Computed values

crystal	space group	case	theory	remark	result
HfWO5	C2	biaxially strained by +1.2% in the (100) plane	DFT-PBEsol	-	CBM effective mass 1.90 mₑ
GaAl5P3As3	P3m1	-	DFT (LDA)	-	CBM effective mass 0.34 mₑ
MoTe2 (molybdenum ditelluride)	-	isolated sheet, biaxial strain ε∥ = -0.5%	DFT (LDA)	-	CBM effective mass 0.57 mₑ
ordered GaP0.5As0.5	P3m1	-	GFN1-xTB (tight binding)	-	Hill shear modulus 33.72 GPa; modulus of elasticity (Hill average) 85.82 GPa; elastic tensor component C11 113.6 GPa; elastic tensor component C12 41.38 GPa; elastic tensor component C13 33.53 GPa; elastic tensor component C33 121.5 GPa
TaWMoS6	-	isolated sheet, biaxial strain ε∥ = +2.4%	DFT-PBEsol	without LO-TO splitting	highest optical phonon frequency at Γ 405 cm-1
Ga2Al2SbAs3	Amm2	uniaxially strained by -0.75% along [010]	DFT-PBEsol	-	distance from Sb to its farthest first-shell neighbor 2.586 angstrom; ⟨ε⊥⟩ 0.187 %
Sn2Zn2S3Se	P3m1	-	DFT-PBEsol	-	hole conductivity effective mass (directional harmonic mean) 0.498 mₑ
ScBi3O6	R3	-	MACE-MPA-0+D3(BJ) (machine-learned potential)	-	volume per atom 15.2 Å3/atom
Hf2Zr2TiN5	R-3m	biaxially strained by +1% in the (0001) plane	DFT-PBEsol	-	calculated VBM–CBM gap 0.00 eV
Be2Ge	Fm-3m	-	LDA (VWN)	-	density of states N(E) averaged over approximately EF ± 0.2 eV 0.074 states/eV per atom
Sr2RuNbO6	P4/mmm	-	PBEsol+U	-	magnetic moment per atom 0.07 μB/atom
InGaPAs	R3m	-	DFT (r2SCAN)	-	lattice parameter a 4.087 angstrom; lattice constant c 40.26 angstrom; ρ 4.968 g cm⁻³; mean nearest-neighbour distance 2.483 angstrom; shortest Ga nearest-neighbour distance 2.442 angstrom; distance from Ga to its farthest first-shell neighbor 2.487 angstrom
HfZrNb2O8	P-4m2	biaxially strained by +1% in the (001) plane	DFT-PBE	-	volume per atom 11.2 Å3/atom
LiInBr4	Cmmm	-	SevenNet-0+D3(BJ) (machine-learned potential)	-	bulk modulus B0 21 GPa
InTe (indium monotelluride)	-	isolated sheet, biaxial strain ε∥ = -1%	DFT-PBE	-	ionization potential (IP) 5.46 eV
LiInHf2O6	Pmm2	-	HSE06@PBE	-	calculated VBM–CBM gap 3.67 eV